A W atom occupying a Ta lattice site in tetragonal Ca1 N1 O2 Ta1 (I4/mcm) (1 out of 8) was studied in SOGGA (remark: doubtful), where its total magnetization of the cell equals 0.333 μB and its highest spin moment of any atom equals 0.201 μB.
Within r2SCAN+D3(BJ)-ATM, a neutral vacancy on the Au sublattice (next to 3 Au, 3 In and 6 Pd) in monoclinic Au3 In2 Pd4 (C2/m) (vs. pure elements, 36 atoms/cell) is found to have an E_form of 0.96 eV.
Within HISS, monoclinic Ge4 Sc1 Y1 (P2/c) is found to have a calculated energy band gap of 0.00 eV.
Within PBEsol, a (100)-oriented surface of tetragonal C1 N2 Ti3 (P4/nmm) (9.0 Å thin film) is found to have a D(E) averaged from about 0.2 eV below to about 0.2 eV above EF of 0.408 states/eV per atom.
A neutral vacancy on the As sublattice (site 6 of 6) in orthorhombic As6 Ga5 In2 Sb1 (Imm2) (28-atom host supercell) was studied in r²SCAN, where its average outward displacement of the defect's nearest neighbors equals -0.173 angstrom and its maximum host-atom displacement equals 0.964 angstrom.
A Sn atom occupying an Au lattice site in purple plague (AuAl₂) (x_Sn = 12.5%) was studied in PBEsol, where its D(E) averaged from about 0.4 eV below to about 0.4 eV above EF equals 0.240 states/eV per atom.
A (001)-oriented surface of cubic F6 Mo1 Na1 (Fm3̄m) (8.3 Å thin film) was studied in PBEsol, where its magnetization M equals 0.12 Bohr magnetons per atom.
Within HSE06, Y2AgSn (P4/mmm) is found to have an E_form of -0.59 eV atom⁻¹.
Within PBEsol, a neutral vanadium-on-Ga antisite (site 1 of 2) in orthorhombic Ga3 Sn1 V12 (Pmmm) (32-atom host supercell) is found to have a D(E) averaged from about 0.4 eV below to about 0.4 eV above EF of 1.288 states/eV per atom.
A neutral O interstitial in trigonal Al1 F6 Mn1 Tl1 (P312) (27-atom host supercell) was studied in r²SCAN, where its total magnetization of the cell equals 13 μB and its highest spin moment of any atom equals 4.425 μB.
Ca2SnSe4 (Pbam) was studied in TASK, where its me* equals 0.32 m0.
A (001)-oriented surface of scheelite-type CsTcO₄ (I4₁/a) (13.9 Å thin film) was studied in HSE12s, where its electron affinity χ equals 3.40 eV.